Calculated properties

Q: What does MACE-MPA-0 (machine-learned potential) give for the In<sub>2</sub>Cu<sub>3</sub>Pd<sub>4</sub>(001) surface (C2/m, No. 12) (15.9 Å slab)?
A: The surface energy σ is 1.22 J/m2.

Task: estimate the HISS result for the Ni<sub>3</sub>Pt<sub>2</sub>Co(010) surface (Cm, No. 8) (3.9 Å slab) (remark: doubtful: it includes the strain energy of another functional's geometry).
Answer: surface energy σ 1.87 J/m2

Q: What does r²SCAN+D4 give for the Ac<sub>2</sub>MgO<sub>4</sub>(100) surface (I4/mmm, No. 139) (7.9 Å slab)?
A: The surface energy σ is 1.23 J/m2.

Q: What does DFT-PBEsol give for the (100) surface of CoSi (P21/c) (7.6 Å film)?
A: The surface energy σ is 2.52 J/m2.

Q: What does r²SCAN+D3(BJ)-ATM give for the (101) surface of LaAuO (P4/nmm) (7.0 Å film)?
A: The surface energy σ is 0.82 J/m2.

Q: What does SevenNet-l3i5 (machine-learned potential) give for the NbZr<sub>3</sub>HfN<sub>5</sub>(010) surface (Imm2, No. 44) (9.0 Å slab)?
A: The surface energy σ is 1.18 J/m2.

Q: What does DFT-r2SCAN give for the HgCdSe<sub>2</sub>(010) surface (Cm, No. 8) (10.8 Å slab)?
A: The surface energy σ is 0.28 J/m2.

Q: What does DFT-PBEsol give for the SnPd(110) surface (Pnma, No. 62) (8.3 Å slab)?
A: The surface energy σ is 1.27 J/m2.

Task: estimate the HISS+SOC result for the AuLaSrSTe<sub>2</sub>(010) surface (Cmcm, No. 63) (14.4 Å slab) (remark: doubtful: it includes the strain energy of another functional's geometry).
Answer: surface energy σ 0.55 J/m2

Task: estimate the DFT-HSE06 result for the NiScLaP<sub>2</sub>(10-10) surface (P6<sub>3</sub>mc, No. 186) (3.5 Å slab) (remark: doubtful: it includes the strain energy of another functional's geometry).
Answer: surface energy σ 1.56 J/m2

Task: estimate the r²SCAN+SOC result for the (110) surface of WPd5Cu4 (P4/mmm) (3.9 Å film) (remark: doubtful: it includes the strain energy of another functional's geometry).
Answer: surface energy σ 1.89 J/m2

Q: What does DFT-PBEsol give for the SnCuScSe<sub>2</sub>Te(110) surface (Cmcm, No. 63) (11.3 Å slab)?
A: The surface energy σ is 0.46 J/m2.

Q: What does DFT-PBEsol give for the HgAg<sub>2</sub>GeSe<sub>2</sub>Te<sub>2</sub>(110) surface (Fmm2, No. 42) (12.3 Å slab) (remark: doubtful: the cells may differ in a second way, such as a distortion that only some of them made, so their differences needn't come from the stated change)?
A: The surface energy σ is 0.36 J/m2.

Task: estimate the r²SCAN+rVV10 result for the Sn<sub>3</sub>Ni<sub>3</sub>Au(010) surface (Cm, No. 8) (10.0 Å slab) (remark: doubtful: it includes the strain energy of another functional's geometry).
Answer: surface energy σ 1.48 J/m2

Task: estimate the DFT-r2SCAN result for the NiPdCo(100) surface (C2/m, No. 12) (15.9 Å slab).
Answer: surface energy σ 1.91 J/m2

Q: What does DFT-HSE06 give for the AuNiPd<sub>2</sub>(110) surface (P4/mmm, No. 123) (7.9 Å slab) (remark: doubtful: it includes the strain energy of another functional's geometry)?
A: The surface energy σ is 1.11 J/m2.

Task: estimate the DFT-PBEsol result for the TiTl<sub>2</sub>LiCl<sub>6</sub>(10-10) surface (P-3m1, No. 164) (17.8 Å slab).
Answer: surface energy σ 0.07 J/m2

Task: estimate the vdW-DF result for the Cu<sub>3</sub>NiLa<sub>3</sub>(001) surface (C2/m, No. 12) (14.5 Å slab) (remark: doubtful: it includes the strain energy of another functional's geometry).
Answer: surface energy σ 1.08 J/m2

Task: estimate the SevenNet-l3i5 (machine-learned potential) result for the Fe(11-20) surface (P6/mmm, No. 191) (7.6 Å slab).
Answer: surface energy σ 1.54 J/m2
As measured, Fe (δ, Im-3m) has a mean surface energy of 1.91 J/m² (at melting point, in argon, zero creep).

Task: estimate the DFT-r2SCAN result for the (010) surface of AgCdAlTe3 (Cm) (4.4 Å film).
Answer: surface energy σ 0.24 J/m2

Task: estimate the DFT-r2SCAN result for the PtCaBa(100) surface (P4/nmm, No. 129) (7.1 Å slab).
Answer: surface energy σ 0.48 J/m2

Q: What does DFT-PBEsol give for a (100)-oriented RbSrCl2Br surface (P4/mbm) (film 3.8 angstroms in thickness)?
A: The surface energy σ is 0.26 J/m2.

Task: estimate the DFT-HSE06 result for the KRbCl<sub>2</sub>(110) surface (Fm-3m, No. 225) (5.4 Å slab).
Answer: surface energy σ 0.17 J/m2

Q: What does DFT-r2SCAN give for the Zn<sub>2</sub>RuY(100) surface (I4/mmm, No. 139) (6.0 Å slab)?
A: The surface energy σ is 1.60 J/m2.

Q: What does DFT-PBEsol give for the PbRaTeO<sub>6</sub>(11-20) surface (P312, No. 149) (5.5 Å slab)?
A: The surface energy σ is 0.78 J/m2.

Q: What does rMS-RPBEl give for the Hg<sub>3</sub>S<sub>2</sub>Se(010) surface (Cc, No. 9) (12.7 Å slab) (remark: doubtful: it includes the strain energy of another functional's geometry)?
A: The surface energy σ is 0.03 J/m2.

Task: estimate the DFT-PBEsol result for the (11-20) surface of Ca2MgO3 (P-3m1) (4.9 Å film).
Answer: surface energy σ 1.74 J/m2

Q: What does DFT-HSE06 give for the (100) surface of RhCo8 (I4/mmm) (11.2 Å film) (remark: doubtful: it includes the strain energy of another functional's geometry)?
A: The surface energy σ is 2.15 J/m2.

Task: estimate the r²SCAN+SOC result for the MoTa<sub>2</sub>(100) surface (C2/m, No. 12) (12.0 Å slab) (remark: doubtful: it includes the strain energy of another functional's geometry).
Answer: surface energy σ 3.21 J/m2

Q: What does SG4 give for the (11-20) surface of Cd2HgZn2Se5 (R3m) (6.3 Å film) (remark: doubtful: it includes the strain energy of another functional's geometry)?
A: The surface energy σ is 0.28 J/m2.

Task: estimate the vdW-DF-cx result for the (11-20) surface of W6Ag (R-3) (11.9 Å film) (remark: doubtful: it includes the strain energy of another functional's geometry).
Answer: surface energy σ 4.42 J/m2

Task: estimate the DFT-PBEsol result for the Pd<sub>3</sub>RhSc<sub>4</sub>(110) surface (P4/mmm, No. 123) (4.5 Å slab).
Answer: surface energy σ 1.36 J/m2